DFT results

Formula, Case, Method, Remark, Initial-state In 1s binding-energy shift (relative to its element's mean in the defect-free film) [eV], Initial-state In 1s binding-energy shift (relative to the same atom without the defect) [eV]
low-density a-InGaZnO4 model with ρ = 4.75 g·cm⁻³, "In atom (with a share of the trapped electrons; neighbours O at 2.14, 2.30 and 2.44 Å; nearest metal Zn at 3.24 Å; 3.88 Å from the defect) at interstitial H (charge -1; as a hydroxyl; nearest metals Ga at 2.3 Å, Zn at 2.5 Å, Ga at 2.7 Å, Ga at 2.8 Å and Zn at 3.0 Å)", r2SCAN meta-GGA, "not checked against measurements; a learned potential made the glass; it may ionize in a larger cell; metals trap two of the electrons, and in HSE06 such forms are almost never as stable as charge +1; includes a lasting rearrangement of the glass; without the cell's charged background, about 0.2 eV higher per unit of positive charge; with the core hole its sign may differ", -0.44, -0.36